DFT results

## Sn$_{7}$Si [Cm, no. 8]
r²SCAN results
remark: doubtful
DOS within ~0.2 eV of E$_{F}$: 0.042 states/eV per atom

## HfNb$_{3}$O$_{8}$ [Cmmm, no. 65], uniaxially strained by +0.8% along [100]
GGA-PBEsol results
remark: doubtful: the cell may not be fully relaxed
minimum first-shell coordination distance d$_{min}$ of Nb: 2.024 Å

## ScMn$_{6}$Sn$_{6}$ [P6/mmm, no. 191]
RPBE results
magnetic moment: 1.0 Bohr magnetons per atom

## GeSi$_{7}$ [Cm, no. 8], under an applied pressure of 1.5 GPa
PET-MAD-S 1.6 (machine-learned potential) results
average volume per atom: 20 Å3/atom